* clean ruthenium (0001) surface, tetrakis(dimethylamido)hafnium adsorbed on a full inhibitor layer of (diethylamino)trimethylsilane (bound by SiMe3(NEt2) → SiC7H18N* + ½ H2; 1.9 per nm²), less one molecule per cell,, lateral cell area: 1.57 nm²: r²SCAN+rVV10 (remark: not checked against measurements; the inhibitors move aside, over an unknown barrier) E_ads of the molecule (negative = bound) -3.38 eV
* clean copper (111) surface, reaction Ir(MeCp)(chd) → Ir(MeCp)* + chd* (Ir(MeCp)(chd) = (1,3-cyclohexadiene)(methylcyclopentadienyl)iridium), 0.88 nm² periodic slab, gas held at 10 Pa: transition-state theory on rev-vdW-DF2//r²SCAN+rVV10 (remark: this method missed its lab check on sticking probabilities; with estimated vibrations) log k (base 10, k in s⁻¹) for the surface reaction from the adsorbed state at 250 °C 3.8
* clean TiN(100) surface, reaction [C4H9S]* + TiBr4 → Br* + [C4H9S]TiBr3 at a full inhibitor layer of butanethiol (bound by BuSH → C4H9S* + ½ H2; 5.6 per nm²), less one molecule per cell,, lateral cell area: 1.78 nm²: r²SCAN+rVV10 (remark: not checked against measurements; in the adsorbed product the ligand only bridges to the surface; other bonds change too; the reference layer relaxed to a lower form) energy change of reaction from isolated reactants to adsorbed products -0.46 eV
* β-Si3N4(0001) functionalized with Si-H (6.0 nm⁻²) and NH (6.0 nm⁻²), reaction N-H* + Ru(dmbd)(CO)3 → N-Ru(CO)3(dmbd·H)* (Ru(dmbd)(CO)3 = tricarbonyl(2,3-dimethylbutadiene)ruthenium), 1.50 nm² periodic slab, gas held at 10 Pa: transition-state theory on HSE06-D3(BJ)//r²SCAN+rVV10 (remark: r2SCAN+rVV10 missed its lab check on sticking probabilities; a lower path may exist; with estimated vibrations) log k (base 10, k in s⁻¹) for the surface reaction from the adsorbed state at 250 °C -16.4
* bare W(110), reaction [C4H11O3Si]H* + HfCp(NMe2)3 → [C4H11O3Si]Hf(C5H5)(NMe2)2* + HNMe2 (HfCp(NMe2)3 = (cyclopentadienyl)tris(dimethylamido)hafnium) at a full inhibitor layer of butyltrihydroxysilane (bound by Si(nBu)(OH)3 → SiC4H11O3* + ½ H2; 5.4 per nm²), 1.48 nm² cell: optB88-vdW//r²SCAN+rVV10 (remark: not checked against measurements; from a constrained structure, not a true saddle) transition-state energy relative to the separated reactants 4.63 eV, activation barrier from the adsorbed state 5.39 eV
* amorphous HfO2 (6.7 OH·nm⁻²) following chemisorption of Mo(cht)(CO)3 as Mo(cht)(CO)2* + CO, reaction Mo(cht)(CO)2* + H2 → MoH(CO)2(cht·H)*, 1.19 nm² periodic slab, gas held at 10 Pa: transition-state theory on optB88-vdW//r²SCAN+rVV10 (remark: not checked against measurements; a barrierless path may exist; a lower path may exist; one patch of a glass that a learned potential made; the precursor's own reaction is doubtful; the reference surface relaxed to a lower form; the saddle may be that of another motion; the surface rearranged as it relaxed) log k (base 10, k in s⁻¹) for the surface reaction from the adsorbed state at 250 °C -2.3
* amorphous WO3 with an OH density of 4.1 nm⁻², as a model of native W oxide, reaction O-H* + MoO2Cl2 → O-MoO2Cl* + HCl at a full inhibitor layer of 3-hexyne (bound by hexyne + H* → C6H11*; 2.7 per nm²), 1.46 nm² periodic slab, gas held at 10 Pa: transition-state theory on optB88-vdW//r²SCAN+rVV10 (remark: not checked against measurements; from a constrained structure, not a true saddle; one patch of a glass that a learned potential made; with estimated vibrations) activation energy of the reaction from the adsorbed state, from the local Arrhenius slope at 400 °C 1.61 eV, log k (base 10, k in s⁻¹) for the surface reaction from the adsorbed state at 400 °C -0.3, log10 of the rate constant of the reverse reaction in s⁻¹ at 400 °C 8.5, log10 of the reaction probability at 400 °C -12.8
* clean molybdenum (110) surface, reaction AlCl3 → AlCl2* + Cl* at a full inhibitor layer of aniline (bound by aniline → C6H6N* + ½ H2; 2.6 per nm²), 1.54 nm² periodic slab, gas held at 10 Pa: transition-state theory on r²SCAN+rVV10 (remark: not checked against measurements; the inhibitors move aside, over an unknown barrier; the product can fall back, so it assumes a further step that takes 1 s; with estimated vibrations) log10 of the net rate per site in s⁻¹ at 150 °C, ignoring competing reactions -19.4, log10 of the net rate per site in s⁻¹ at 250 °C, ignoring competing reactions -15.7, log10 of the net rate per site in s⁻¹ at 350 °C, ignoring competing reactions -13.2